DFT results

Experiment gives TlCl (Pm-3m) an electron mass of 0.56 m_e (polaron mass, cyclotron resonance).
Task: estimate the DFT-r2SCAN result for TlCl (Fm-3m).
Answer: conduction-band effective mass 0.37 m_e

Task: estimate the r2SCAN+rVV10 result for rhombohedral Cl6 I1 Na1 (R-3).
Answer: ΔEf -0.73 eV per atom

Q: What does G0W0@r2SCAN give for RbSbO2 (C2/c)?
A: The minimum direct G0W0 band gap (r2SCAN starting point) is 4.14 eV and the smallest vertical gap minus band gap by single-shot GW on r2SCAN orbitals is 0.00 eV.

Q: What does DFT-r2SCAN give for rhombohedral C1 N1 Nb2 (R-3m)?
A: The ΔEf is -0.92 eV per atom.

Task: estimate the DFT-r2SCAN result for tetragonal Ba2 Sn1 Tl1 (P4/mmm).
Answer: ΔEf -0.59 eV per atom

Q: What does DFT-r2SCAN give for rock-salt hafnium carbide (Fm-3m)?
A: The net magnetization is 0.00 μB per atom.

Task: estimate the DFT-r2SCAN result for rhombohedral C3 Se1 Zr4 (R-3m).
Answer: ΔEf -1.15 eV per atom

Task: estimate the DFT-r2SCAN result for triclinic Bi1 Br1 F7 Ta1 (P1).
Answer: net magnetization 0.00 μB per atom

Q: What does DFT-r2SCAN give for tetragonal La1 S1 Sb1 (I4/mmm)?
A: The cell volume per atom is 26.7 Å³/atom.

Measurements on ZrCl3 (trigonal, P-3m1) find a formation enthalpy of -714.2 kJ/mol (298 K).
Task: estimate the HSE06+D3 result for hexagonal zirconium trichloride (ZrCl3) (P63/mcm).
Answer: ΔEf -1.98 eV per atom

Q: What does DFT (LDA) give for hexagonal In1 Y2 (P63/mmc)?
A: The reflectivity at 58.4 nm (TDDFT) is 0.20 %, the reflectivity at 30.4 nm (TDDFT) is 1.24 %, the TDDFT absorption depth at 58.4 nm is 82.0 nm and the TDDFT absorption depth at 30.4 nm is 14.3 nm.

Q: What does r2SCAN, from the optical spectrum give for monoclinic Hf1 Nb1 S4 (P2/m) (wavelength: 633, thickness: 10)?
A: The Drude plasma frequency is 3.13 eV.

Task: estimate the DFT-PBEsol result for SrY3Pd4 (Im-3m).
Answer: cell volume per atom 21.4 Å³/atom

Q: What does r2SCAN+rVV10 give for Li2TaN2 (P-3m1)?
A: The spectral width of the transparent region above the lowest plasmon frequency is 0.49 eV, the hyperbolic bandwidth is 1.59 eV, the chroma in the L*a*b* color space is 44, the color coordinate L* is 52, the a* (CIE 1976 L*a*b*) is 44 and the b* component in CIE L*a*b* color space is -4.

Q: What does r2SCAN+D4 give for orthorhombic bismuth dichloride (BiCl2) (Ccce)?
A: The ΔEf is -1.00 eV per atom.

Q: What does DFT-HSE06 give for hexagonal monosodium phosphoramidate (NaPO3NH3) (P63)?
A: The theoretical lowest direct bandgap is 7.06 eV.